DFT results

GGA-PBEsol gives the (001) surface plane of beta-TaNO (10.3 Å thin film) an ionization energy of 7.0 eV.

In experiments on Bi2O2Se (I4/mmm), the ionisation energy is 5.1 eV (n-type, valence band level). HSE06@PBE predicts that the (101) surface plane of Bi2O2Se (bismuth oxyselenide) in I4/mmm, No. 139 (11.1 Å thin film) has an ionization energy of 5.1 eV.

HSE06+D3(BJ) gives a freestanding sheet of Ga2TeSe an ionization energy of 5.7 eV.

HSE06@PBE gives the (0001) surface plane of α-gallium sesquioxide in R-3c, No. 167 (6.7 Å thin film) an ionization energy of 8.5 eV.

PBE0@PBE gives the (010) surface plane of monoclinic zirconium(IV) oxide (10.5 Å thin film) an ionization energy of 5.2 eV.

GGA-PBEsol predicts that the (001) surface of rutile CrO2 in P42/mnm (5.8 Å film) has an ionization energy of 6.2 eV.

HSEsol predicts that a freestanding sheet of BiInBr6 has an ionization energy of 7.8 eV.

As measured, SiO2 (amorphous) has an ionisation energy of 9.4 eV. PBE+D3(BJ) predicts that the (110) surface plane of stishovite (silicon(IV) oxide) (15.0 Å thin film) has an ionization energy of 7.9 eV.

PBE+D3 gives the (100) surface plane of ZnSnO3 (zinc tin trioxide) in C2/m, No. 12 (6.3 Å thin film) an ionization energy of 6.2 eV.

HSE06@PBE gives the (10-10) surface plane of α-gallium(III) fluoride (4.3 Å thin film) an ionization energy of 11.8 eV.

HSE06@PBE predicts that the (010) surface plane of α-bismuth sesquioxide (12.1 Å thin film) has an ionization energy of 5.9 eV.

PBE+D3(BJ) gives a freestanding sheet of MoSeTe in P-3m1, No. 164 (2 layers thick) an ionization energy of 4.1 eV.

GGA-PBE gives the (0001) surface of 4H-Ge in P63/mmc (6.6 Å film, hydrogen-capped) an ionization energy of 4.7 eV.

rev-vdW-DF2 gives a freestanding sheet of Sc2Ge2S5 in P-3m1, No. 164 (2 layers thick) an ionization energy of 6.2 eV.

r²SCAN+rVV10 predicts that a freestanding sheet of HfSSe in P3m1, No. 156 (1-layer slab) (remark: doubtful) has an ionization energy of 6.0 eV.

PBE+D3(BJ) gives a neutral missing hydrogen atom (site 2 of 2) in a sheet of CaH4CdO4 (20 atoms/cell) (remark: doubtful) an ionization energy of 4.5 eV.

GGA-PBEsol gives the (100) surface of HfO2 in Pca21 (7.8 Å film) an ionization energy of 7.2 eV.

HSE06@PBE predicts that the (11-20) surface of CuPt-ordered GaAlAs2 in R3m (14.0 Å film) has an ionization energy of 5.5 eV.

HSE06@PBE gives a sheet of HfSn2S6 an ionization energy of 7.4 eV.

As measured, MgO (Fm-3m) has an ionisation energy of 6.7 eV (MIES). RPBE+D3 predicts that the (110) surface of MgO in Fm-3m (7.4 Å film) has an ionization energy of 4.5 eV.

HSE06@PBE gives the (010) surface plane of AlInO3 in Cc, No. 9 (6.1 Å thin film) an ionization energy of 7.7 eV.

GGA-PBEsol gives a freestanding sheet of ZrHfSe4 an ionization energy of 5.5 eV.

r²SCAN predicts that the (110) surface plane of tetragonal silver indium disulfide (4.2 Å thin film) has an ionization energy of 6.3 eV.

As measured, AlAs (F-43m) has an ionisation energy of 6 eV. r²SCAN gives the (110) surface plane of AlAs (aluminium arsenide) (8.1 Å thin film) an ionization energy of 5.7 eV.